First-principles data

Q: What does GLLB-SC give for hexagonal MoSeTe (#186)?
A: The reciprocal of the direction-averaged inverse hole effective mass is 1.157 m_0.

Task: estimate the DFT-PBEsol result for rhombohedral GeS2Sb2Te2 (#160) (remark: doubtful).
Answer: reciprocal of the direction-averaged inverse hole effective mass 0.909 m_0

Task: estimate the optB88-vdW result for an atomically thin sheet of tin zirconium oxide (SnZrO4).
Answer: reciprocal of the direction-averaged inverse hole effective mass 1.859 m_0

Q: What does DFT-PBE give for monoclinic InO7ScSi2 (#5)?
A: The reciprocal of the direction-averaged inverse hole effective mass is 2.574 m_0.